gas-phase dissociative ionization e⁻ + PCl2(NEtMe) → PCl(NEtMe) + Cl⁺ + 2 e⁻ | CCSD(T)//ωB97X-D3(BJ) (remark: not checked against measurements) | thermodynamic energy threshold E_thr at 0 K 16.38 eV
dissociation of SI₂ into SI and I in the gas phase | B2GP-PLYP-D3(BJ)//ωB97X-D3(BJ) (remark: not checked against measurements) | bond dissociation energy at 0 K 1.55 eV